Simulation summary

Crystal; Space group; Functional; Result
Ca2Cu3ZnSi4; P-4m2; DFT-PBEsol; mean atomic volume 16.1 A^3/atom
Cs2Cd6As5; R-3m; r2SCAN, from the Fermi surface; average plasma frequency ω_p 1.29 eV